Q: What does r2SCAN meta-GGA give for Ga2AlP2As (space group No. 164)?
A: The elastic constant C33 is 156.7 GPa, the elastic constant C44 is 45.04 GPa, the Poisson's ratio νH in the Hill approximation is 0.292, the longitudinal sound speed in the polycrystalline material is 5.669 km/s, the transverse acoustic velocity vT in polycrystalline form is 3.072 km/s and the elastic Debye temperature θD is 394.8 K.

Task: estimate the SevenNet-0 (machine-learned potential) result for ordered Sr1.5Ca2.5RuN4 (space group No. 1).
Answer: Hill-averaged shear modulus GH 17.54 GPa, VRH-averaged elastic modulus E 46.50 GPa, ω_max(Γ) of the simulation cell 612.4 1/cm, Poisson's ratio νH in the Hill approximation 0.326, longitudinal sound speed in the polycrystalline material 4.014 km/s and transverse acoustic velocity vT in polycrystalline form 2.040 km/s

Task: estimate the r2SCAN+rVV10 result for CaAgCu (space group No. 129) (lattice parameters set to CaMgCu values).
Answer: D(E) averaged from about 0.2 eV below to about 0.2 eV above EF 0.423 states/eV per atom

Q: What does DFT (PBEsol) give for BaSe3 (space group C2/m) (remark: without LO-TO splitting)?
A: The highest-frequency Γ mode without LO–TO splitting is 170 1/cm.

Task: estimate the DFT (PBEsol) result for Cd3Zn3S2Te4 (space group No. 8) (+1.5% isotropic strain within the (001) plane) (remark: without LO-TO splitting).
Answer: highest-frequency Γ mode without LO–TO splitting 273 1/cm

Task: estimate the DFT (PBEsol) result for Cs2SCl4Br2 (space group No. 139).
Answer: elastic Debye temperature θD 143.1 K

Task: estimate the DFT (PBEsol) result for K2NaIrH6 (space group No. 225) (-0.8% isotropic strain within the (110) plane).
Answer: static dielectric constant κ 8.5

Q: What does PET-OMat-S (machine-learned potential) give for ordered IrGa0.75Al0.25 (space group No. 123) (remark: without LO-TO splitting)?
A: The highest-frequency Γ mode without LO–TO splitting is 348 1/cm.

Task: estimate the DFT (PBEsol) result for WHfVO6 (space group No. 3).
Answer: theoretical bandgap energy 0.00 eV

Task: estimate the SevenNet-0 (machine-learned potential) result for Ba2ZnSi (space group No. 38).
Answer: Hill-averaged shear modulus GH 10.25 GPa, VRH-averaged elastic modulus E 26.95 GPa, Poisson's ratio νH in the Hill approximation 0.315, longitudinal sound speed in the polycrystalline material 2.927 km/s, transverse acoustic velocity vT in polycrystalline form 1.522 km/s and elastic Debye temperature θD 155.7 K

Q: What does DFT (PBEsol) give for BaSiSe3 (space group No. 12)?
A: The volume per atom is 27.8 A^3/atom.

Q: What does DFT (PBEsol) give for YSbO2F2 (space group No. 115)?
A: The formation enthalpy is -2.76 eV/atom.